DFT results

When substitutional Mn on the Ga site in gallium nitride (GaN) (neutral charge state, spin moment 4 μB, defect density 1×10²⁰ cm⁻³, within the RTA at 300 K) is calculated with PBEsol (partly with r²SCAN force constants) + T-matrix and Boltzmann transport (remark: the same calculation in r2SCAN missed its lab check; leaves out scattering by the defect's spin or reorientation; from a small supercell, whose images affect the defect strongly; sensitive to a small gap between the defect's levels), the ν at 50% cumulative κL is 2.5 THz and the phonon MFP at 50% thermal conductivity accumulation is 360 nm.

When the O vacancy in indium gallium zinc oxide (ZnInGaO4) in R3m (1 × 10²⁰ cm⁻³ defects of charge +2 on oxygen sites surrounded by 1 Ga and 3 Zn, ordered structural model, at 300 K within the RTA, phonon scattering by carriers ignored) is calculated with PBEsol (partly with r²SCAN force constants) + T-matrix and Boltzmann transport (remark: the same calculation in r2SCAN missed its lab check on dopants that give free carriers; the defect's scattering is probably a little low; the real, disordered material conducts heat much less well; a lower structure may have been missed; this charge state may not be the stable one), the ν at 50% cumulative κL is 1.3 THz and the phonon MFP at 50% thermal conductivity accumulation is 250 nm.

We ran r²SCAN + T-matrix and Boltzmann transport on substitutional H on the C site in 4H-silicon carbide in P63mc (4H polytype, quasi-cubic (k) C site, charge +1, H relaxed off the site, no free-carrier scattering, 1e20 defects/cm³, 300 K, relaxation-time approximation) (remark: this method missed its lab check on dopants that give free carriers; the defect's scattering is probably a little low) and found that its ν at 50% cumulative κL is 2.6 THz and its phonon MFP at 50% thermal conductivity accumulation is 330 nm.

When Ta on Ga's site in zinc-blende GaAs in F-43m (neutral, 2 unpaired electrons, 1e20 defects/cm³, 300 K, relaxation-time approximation) is calculated with HSE06 (partly with r²SCAN force constants) + T-matrix and Boltzmann transport (remark: the same calculation in r2SCAN missed its lab check; leaves out scattering by the defect's spin or reorientation; from a small supercell, whose images affect the defect strongly), the ν at 50% cumulative κL is 1.5 THz and the phonon MFP at 50% thermal conductivity accumulation is 120 nm.

When H on C's site in C in Fd-3m (neutral, 1 unpaired electron, H relaxed off the site, 1e20 defects/cm³, 300 K, relaxation-time approximation) is calculated with HSE06 (partly with r²SCAN force constants) + T-matrix and Boltzmann transport (remark: the same calculation in r2SCAN missed its lab check; leaves out scattering by the defect's spin or reorientation; from a small supercell, whose images affect the defect strongly), the ν at 50% cumulative κL is 5.5 THz and the phonon MFP at 50% thermal conductivity accumulation is 1500 nm.

When substitutional Ce on the Al site in α-aluminum oxide in R-3c (defects of charge +1 at 1×10²⁰ cm⁻³, 300 K, single-mode relaxation time approximation, no scattering by free electrons or holes) is calculated with HSE06 (partly with r²SCAN force constants) + T-matrix and Boltzmann transport (remark: the same calculation in r2SCAN missed its lab check on dopants that give free carriers; the defect's scattering is probably a little low; may not be converged in the phonon mesh), the ν at 50% cumulative κL is 5.2 THz and the phonon MFP at 50% thermal conductivity accumulation is 29 nm.

We ran PBEsol (partly with r²SCAN force constants) + T-matrix and Boltzmann transport on Fe in an interstitial position in magnesium oxide (MgO) (defect charge +2, spin moment 4 μB, concentration 1·10²⁰ cm⁻³, RTA solution at T = 300 K, neglecting scattering by free electrons and holes) (remark: the same calculation in r2SCAN missed its lab check on dopants that give free carriers; the defect's scattering is probably a little low; leaves out scattering by the defect's spin or reorientation) and found that its ν at 50% cumulative κL is 6.2 THz and its phonon MFP at 50% thermal conductivity accumulation is 19 nm.

We ran PBEsol (partly with r²SCAN force constants) + T-matrix and Boltzmann transport on Si in an interstitial position in B3 aluminum phosphide (defects of charge +2 at 1×10²⁰ cm⁻³, 300 K, single-mode relaxation time approximation, no scattering by free electrons or holes) (remark: the same calculation in r2SCAN missed its lab check on dopants that give free carriers; the defect's scattering is probably a little low) and found that its ν at 50% cumulative κL is 2.6 THz and its phonon MFP at 50% thermal conductivity accumulation is 120 nm.

We ran PBEsol (partly with r²SCAN force constants) + T-matrix and Boltzmann transport on substitutional Au on the Al site in aluminum nitride (AlN) (defect charge +1, spin moment 3 μB, concentration 1·10²⁰ cm⁻³, RTA solution at T = 300 K, neglecting scattering by free electrons and holes) (remark: the same calculation in r2SCAN missed its lab check on dopants that give free carriers; the defect's scattering is probably a little low; leaves out scattering by the defect's spin or reorientation; from a small supercell, whose images affect the defect strongly) and found that its ν at 50% cumulative κL is 6.4 THz and its phonon MFP at 50% thermal conductivity accumulation is 66 nm.

We ran PBEsol (partly with r²SCAN force constants) + T-matrix and Boltzmann transport on interstitial Zn in zinc-blende GaP in F-43m (charge +2, no free-carrier scattering, 1e20 defects/cm³, 300 K, relaxation-time approximation) (remark: the same calculation in r2SCAN missed its lab check on dopants that give free carriers; the defect's scattering is probably a little low) and found that its ν at 50% cumulative κL is 1.3 THz and its phonon MFP at 50% thermal conductivity accumulation is 640 nm.

When substitutional B on the Al site in aluminum antimonide (AlSb) (1e20 neutral defects per cm³ at 300 K, in the relaxation time approximation) is calculated with r²SCAN + T-matrix and Boltzmann transport (remark: this method missed its lab check), the ν at 50% cumulative κL is 1.3 THz and the phonon MFP at 50% thermal conductivity accumulation is 440 nm.

We ran r²SCAN + T-matrix and Boltzmann transport on a substitutional Sb atom in silicon (Si) (defects of charge +1 at 1×10²⁰ cm⁻³, 300 K, single-mode relaxation time approximation, no scattering by free electrons or holes) (remark: this method missed its lab check on dopants that give free carriers) and found that its ν at 50% cumulative κL is 1.7 THz and its phonon MFP at 50% thermal conductivity accumulation is 610 nm.